{"formula": "TiMoN2", "sg": "C2/m", "xc": "PET-MAD-S 1.6 (machine-learned potential)", "volume [Å³/atom]": 9.9}
{"formula": "Ti3Co3Si2Ge", "sg": "P-6", "case": "-1% biaxial strain in the (0001) plane", "xc": "DFT (PBE)", "volume [Å³/atom]": 13.1}